crystal, symmetry, system, theory, result
SrZrIr2Al, I-4m2, iridium-193 Mössbauer spectra, DFT (r2SCAN), Mössbauer quadrupole splitting of iridium 3.31 mm/s; electric field gradient Vzz at Ir 18.7 ×10²¹ V/m²; η of the EFG at Ir 0.97
HfCu2Au2, R-3m, gold-197 Mössbauer spectra, DFT (r2SCAN), Mössbauer quadrupole splitting of gold 0.48 mm/s; electric field gradient Vzz at Au 4.56 ×10²¹ V/m²; η of the EFG at Au 0.00
V4CoAuC2, P-6m2, gold-197 Mössbauer spectra, DFT (r2SCAN), Mössbauer quadrupole splitting of gold -1.83 mm/s; electric field gradient Vzz at Au -17.2 ×10²¹ V/m²; η of the EFG at Au 0.03
Sr2AuZn4Si3, P-4m2, gold-197 Mössbauer spectra, DFT (r2SCAN), Mössbauer quadrupole splitting of gold -1.02 mm/s; electric field gradient Vzz at Au -9.66 ×10²¹ V/m²; η of the EFG at Au 0.00
Sr3Au2As4, C2/m, gold-197 Mössbauer spectra, r²SCAN+rVV10, Mössbauer quadrupole splitting of gold 4.48 mm/s; electric field gradient Vzz at Au 40.5 ×10²¹ V/m²; η of the EFG at Au 0.51
Nb3AuGa2, Cmmm, gold-197 Mössbauer spectra, DFT (r2SCAN), Mössbauer quadrupole splitting of gold -3.11 mm/s; electric field gradient Vzz at Au -29.0 ×10²¹ V/m²; η of the EFG at Au 0.27
Mg6Pt2Au, P-3m1, gold-197 Mössbauer spectra, DFT (r2SCAN), Mössbauer quadrupole splitting of gold 0.45 mm/s; electric field gradient Vzz at Au 4.25 ×10²¹ V/m²; η of the EFG at Au 0.00
SrLaIr4, F-43m, iridium-193 Mössbauer spectra, DFT (r2SCAN), Mössbauer quadrupole splitting of iridium -3.49 mm/s; electric field gradient Vzz at Ir -22.7 ×10²¹ V/m²; η of the EFG at Ir 0.00